clean Si(001)-2×1, calculated in a cell of four dimers, neutral In atom on Si's site, slab model with a 1.18 nm² lateral cell by RPBE//r2SCAN+rVV10 (remark: r2SCAN+rVV10 missed its lab check; may include the trapping of the dopant's carrier) → E_seg(9→6), negative = favourable -0.05 eV
H-covered Si(001)-2×1, neutral Sb atom on Si's site, 2.36 nm² cell by r2SCAN+rVV10 (remark: this method missed its lab check; a state is metallic, and so sensitive to the k-mesh) → E_seg (9th → 6th atomic layer), negative when favorable 0 eV, segregation energy from the ninth atomic layer to the top atomic layer, with that site's H gone to the gas as ½ H2 (negative if favourable) -1.28 eV